DFT (r2SCAN) predicts that a Zn atom (bonded to 3 O; to 4 O without the defect; 2.72 Å from the defect) at interstitial H (charge -1; as H on metal; nearest metals Zn at 1.8 Å, In at 1.9 Å, Zn at 2.7 Å, Ga at 2.7 Å and In at 2.8 Å) in a-InGaZnO₄ (low density, 5.24 g/cc) (remark: not checked against measurements; a learned potential made the glass; usually not the lowest form at this charge; includes a lasting rearrangement of the glass; without the cell's charged background, about 0.2 eV higher per unit of positive charge; with the core hole its sign may differ) has an initial-state Zn 1s binding-energy shift (relative to its element's mean in the defect-free film) of 0.45 eV and an initial-state Zn 1s binding-energy shift (relative to the same atom without the defect) of 0.54 eV.